formula; system; functional; remark; result
amorphous Si₃N₄ surface with 4.3 NH₂ and 4.3 NH groups per nm²; "C atom (bonded to 3 H and Ga; one of 3 alike) of intact adsorbed GaMe3, surface concentration Γ = 0.86 nm⁻²"; r2SCAN+rVV10; "one small patch, and a learned potential made the glass; the surface is metastable, as it has a lower form"; "d_min(C–H) 1.09 Å; d_max(C–H) 1.10 Å; C-Ga bond distance 1.98 Å; height h above the top non-H atom of the adsorbate-free slab 0.0 Å"
hydroxylated α-cristobalite SiO₂(101) (single silanols, 4.9 OH/nm²); "C atom (in C4H13HfN2O; bonded to 3 H and N; C-N 1.47 Å; one of 3 alike) of the adsorbed product of the step O-Hf(C5H5)(NMe2)2* + H2O → O-Hf(NMe2)2(OH)* + CpH (earlier: HfCp(NMe2)3 binds at O-H and loses NMe2 as HNMe2), surface concentration Γ = 0.61 nm⁻²"; r2SCAN+rVV10; the product may have lower forms; "d_min(C–H) 1.09 Å; d_max(C–H) 1.10 Å; height h above the top non-H atom of the adsorbate-free slab 2.9 Å"
clean TiN(100) slab; C atom (bonded to 2 H, C and Al, and to Ti of the surface) of intact adsorbed AlEt3, surface concentration Γ = 0.86 nm⁻²; r2SCAN+rVV10; -; "d_min(C–H) 1.09 Å; d_max(C–H) 1.11 Å; carbon–carbon bond length 1.53 Å; C-Al bond distance 2.06 Å; adsorbate–substrate bond distance d(C–Ti) 2.59 Å; height h above the top non-H atom of the adsorbate-free slab 2.5 Å"
uncovered (0001) face of ruthenium; "C atom (in C3H9Si; bonded to 3 H and Si) of reacted SiHMe3 (split into C3H9Si (on Ru) and H (on Ru)), surface concentration Γ = 0.99 nm⁻²"; r2SCAN+rVV10; other products may be lower; "d_min(C–H) 1.09 Å; d_max(C–H) 1.10 Å; C-Si bond distance 1.89 Å; height h above the top non-H atom of the adsorbate-free slab 3.5 Å"
hydroxylated α-Al2O3(0001), with 15.3 bridging OH per nm²; "C atom (in C6H16HfN2; bonded to 3 H and N; one of 2 alike) of the adsorbed product of the step O-H* + O-Hf(NEtMe)3* → (O)2Hf(NEtMe)2* + HNEtMe (earlier: Hf(NEtMe)4 binds at O-H and loses NEtMe as HNEtMe), coverage 0.73 per nm²"; r2SCAN+rVV10; the product may have lower forms; "d_min(C–H) 1.09 Å; d_max(C–H) 1.11 Å; C-N bond distance 1.45 Å; height h above the top non-H atom of the adsorbate-free slab 3.0 Å"
silicon (100) surface in the 2×1 reconstruction with one chlorine atom bonded to each dimer atom; "C atom (in C2H4; bonded to 2 H and C, and to Si of the surface; one of 2 alike) of reacted C2H4 (inserted into a surface Si-Si bond), surface concentration Γ = 0.85 nm⁻²"; r2SCAN+rVV10; other products may be lower; "d_min(C–H) 1.09 Å; d_max(C–H) 1.10 Å; carbon–carbon bond length 1.51 Å; adsorbate–substrate bond distance d(C–Si) 1.87 Å; height h above the top non-H atom of the adsorbate-free slab -0.3 Å"
monoclinic HfO₂(1̄11) hydroxylated to 2.3 bridged and 2.3 terminal OH groups/nm²; C atom (bonded to 3 H, N and Hf) of intact adsorbed Hf(NEtMe)4, surface concentration Γ = 0.76 nm⁻²; r2SCAN+rVV10; -; "d_min(C–H) 1.09 Å; d_max(C–H) 1.10 Å; C-N bond distance 1.48 Å; C-Hf bond distance 2.65 Å; height h above the top non-H atom of the adsorbate-free slab 1.0 Å"
O(2×1)/Mo(110) with threefold-hollow adsorption at θ_O = 0.5; C atom (bonded to 2 H, C and Zn) of intact adsorbed ZnEt2, surface concentration Γ = 0.89 nm⁻²; r2SCAN+rVV10; at best metastable, as a reacted form is lower; "d_min(C–H) 1.09 Å; d_max(C–H) 1.10 Å; carbon–carbon bond length 1.52 Å; C-Zn bond distance 1.97 Å; height h above the top non-H atom of the adsorbate-free slab 2.4 Å"
clean (001)-oriented C54 TiSi₂ surface; "C atom (in C3H9Si; bonded to 3 H and Si, and to Ti of the surface) of reacted SiHMe3 (split into C3H9Si (on Si and Ti) and H (on Si and Ti)), surface concentration Γ = 0.64 nm⁻²"; r2SCAN+rVV10; "the thin slab distorts; the surface is metastable, as it has a lower form; other products may be lower"; "d_min(C–H) 1.09 Å; d_max(C–H) 1.10 Å; C-Si bond distance 1.91 Å; adsorbate–substrate bond distance d(C–Ti) 2.60 Å; height h above the top non-H atom of the adsorbate-free slab 2.6 Å"
clean RuAl(110) slab; "C atom (bonded to 3 H and N; one of 8 alike) of intact adsorbed Zr(NMe2)4, surface concentration Γ = 1.00 nm⁻²"; r2SCAN+rVV10; -; "d_min(C–H) 1.09 Å; d_max(C–H) 1.10 Å; C-N bond distance 1.47 Å; height h above the top non-H atom of the adsorbate-free slab 2.9 Å"
bare Ir(111); "C atom (bonded to 3 H and Si; one of 2 alike) of intact adsorbed SiMe2(NMe2)2, coverage 0.98 per nm²"; r2SCAN+rVV10; -; "d_min(C–H) 1.09 Å; d_max(C–H) 1.10 Å; C-Si bond distance 1.85 Å; height h above the top non-H atom of the adsorbate-free slab 3.3 Å"
gaseous bis(tert-butylimido)bis(dimethylamido)molybdenum (Mo(NtBu)2(NMe2)2); "C atom (bonded to 3 H and N; one of 4 alike), in the isolated-molecule limit"; r2SCAN+rVV10; -; "d_min(C–H) 1.09 Å; d_max(C–H) 1.10 Å; C-N bond distance 1.45 Å"
uncovered (0001) face of cobalt; "C atom (in C2H5; bonded to 2 H and C, and to 3 Co of the surface) of reacted EtI (split into C2H5 (on Co) and I (on Co)), surface concentration Γ = 1.19 nm⁻²"; r2SCAN+rVV10; other products may be lower; "d_min(C–H) 1.11 Å; d_max(C–H) 1.12 Å; carbon–carbon bond length 1.53 Å; shortest C–Co_surf bond distance 2.15 Å; longest adsorbate–surface C–Co bond 2.19 Å; height h above the top non-H atom of the adsorbate-free slab 1.7 Å"
amorphous InGaZnO4 with 6.9 OH per nm²; "C atom (in C2H7InNO; bonded to 3 H and N; one of 2 alike) of the adsorbed product of the step O-In(NMe2)2* + H2O → O-In(NMe2)(OH)* + HNMe2 (earlier: In(NMe2)3 monomer binds at O-H and loses NMe2 as HNMe2), coverage 0.86 per nm²"; r2SCAN+rVV10; "one small patch, and a learned potential made the glass; the surface is metastable, as it has a lower form; the product may have lower forms"; "d_min(C–H) 1.09 Å; d_max(C–H) 1.10 Å; C-N bond distance 1.47 Å; height h above the top non-H atom of the adsorbate-free slab 1.6 Å"
bare Rh(111); "C atom (bonded to 3 H and C; 3.4 Å above the adsorbate-free surface's top heavy atom; one of 3 alike) of intact adsorbed Si(OEt)4, coverage 1.01 per nm²"; r2SCAN+rVV10; -; "d_min(C–H) 1.09 Å; d_max(C–H) 1.10 Å; carbon–carbon bond length 1.51 Å"
clean AlN(101̄0) slab; "C atom (in C2H6N; bonded to 3 H and N; C-N 1.44 Å) of the adsorbed product of the step Hf(NMe2)4 → Hf(NMe2)3* + NMe2*, surface concentration Γ = 1.08 nm⁻²"; r2SCAN+rVV10; the product may have lower forms; "d_min(C–H) 1.09 Å; d_max(C–H) 1.14 Å; height h above the top non-H atom of the adsorbate-free slab 2.3 Å"
clean monoclinic ZrO₂(1̄11) surface; "C atom (bonded to 3 H and N; one of 4 alike) of intact adsorbed Hf(NEtMe)4, surface concentration Γ = 0.75 nm⁻²"; r2SCAN+rVV10; -; "d_min(C–H) 1.09 Å; d_max(C–H) 1.10 Å; C-N bond distance 1.46 Å; height h above the top non-H atom of the adsorbate-free slab 1.7 Å"
uncovered (110) face of tungsten; "C atom (in C6H15NSi; bonded to 2 H and C, and to 2 W of the surface) of reacted SiH3(NiPr2) (split into C6H16NSi (on W) and H (on W)), surface concentration Γ = 0.88 nm⁻²"; r2SCAN+rVV10; other products may be lower; "d_min(C–H) 1.10 Å; d_max(C–H) 1.15 Å; carbon–carbon bond length 1.54 Å; shortest C–W_surf bond distance 2.29 Å; longest adsorbate–surface C–W bond 2.43 Å; height h above the top non-H atom of the adsorbate-free slab 2.0 Å"
gaseous tris(dimethylamino)silane (SiH(NMe2)3); "C atom (bonded to 3 H and N; one of 6 alike), in the isolated-molecule limit"; r2SCAN+rVV10; -; "d_min(C–H) 1.09 Å; d_max(C–H) 1.10 Å; C-N bond distance 1.45 Å"